First-principles data

Crystal	System	Functional	Remark	Result
the reaction Ru(EtCp)(dmpd)* → Ru(CH3C(CH)CHC(CH2)CH3)(EtCp)* + H* on Ru(0001) precovered with 0.6 (EtCp) per nm²	1.59 nm² cell, dmpd: 2,4-dimethylpentadienyl	RPBE//rev-vdW-DF2	the reactant is unbound in this method, so this means little	activation barrier relative to the adsorbed reactant 1.34 eV
reaction Mo((CH3)3CN)2(N(CH3)2)2* → Mo(CH3C(CH2)(CH3)N)((CH3)3CN)(N(CH3)2)2* + H* on Mo(110) precovered with 4.6 O per nm²	in-plane cell area 1.75 nm²	rev-vdW-DF2	this method missed its lab check on clean surfaces' barriers	activation barrier relative to the adsorbed reactant 1.10 eV; apparent activation energy relative to the gas-phase reactant -2.99 eV; transition-state energy relative to that on the clean surface, both referenced to the gas phase 0.93 eV